Relaxed structures from a DFT study of the aqueous cleavage of the Ge-O bond of Ge(SiH3)3-OH (a cluster model of SiGe) by HF; 3 further explicit waters

They can include metastable forms and fragments. Learned potentials proposed many of the starting structures.

The reactants' complex (1 F, 1 Ge, 17 H, 4 O and 3 Si atoms, singlet), relaxed in B3LYP-D4 in a continuum of water:
26
pbc="F F F"
Si -1.217 0.623 -3.204
Ge -0.888 -0.468 -1.094
Si 1.303 -1.416 -0.806
Si -2.657 -1.967 -0.466
O -1.016 0.949 0.128
F 0.465 2.786 -0.112
O 2.777 1.849 0.957
O -0.757 0.001 2.596
O 1.927 0.184 2.958
H -1.168 -0.403 -4.276
H -2.539 1.298 -3.221
H -0.145 1.625 -3.428
H 1.473 -1.876 0.594
H 1.445 -2.574 -1.726
H 2.344 -0.406 -1.125
H -2.638 -3.141 -1.374
H -2.448 -2.42 0.933
H -3.968 -1.278 -0.57
H -0.202 1.963 -0.011
H 1.969 2.214 0.531
H 3.217 1.341 0.259
H 2.259 0.789 2.246
H -0.94 0.615 1.071
H -0.984 -0.941 2.58
H 2.165 0.619 3.791
H 0.221 0.032 2.768

The products' complex (1 F, 1 Ge, 17 H, 4 O and 3 Si atoms, singlet), relaxed in B3LYP-D4 in a continuum of water:
26
pbc="F F F"
Si -1.255 -1.59 -0.873
Ge -1.916 0.116 0.687
Si -2.104 2.333 -0.206
Si -1.026 -0.089 2.906
O 0.702 0.83 0.371
F -3.701 -0.337 0.966
O 1.545 1.03 -2.18
O 2.837 -1.373 -1.92
O 2.376 -1.328 0.794
H -0.682 -0.98 -2.098
H -2.456 -2.384 -1.244
H -0.249 -2.493 -0.261
H -3.537 2.711 -0.32
H -1.483 2.387 -1.554
H -1.417 3.304 0.683
H -0.332 1.164 3.297
H -0.06 -1.215 2.965
H -2.132 -0.351 3.863
H 0.971 1.622 0.861
H 0.986 0.988 -0.571
H 0.786 0.902 -2.77
H 2.032 0.168 -2.197
H 2.74 -1.44 -0.937
H 3.792 -1.344 -2.081
H 1.759 -0.559 0.746
H 1.823 -2.073 1.071
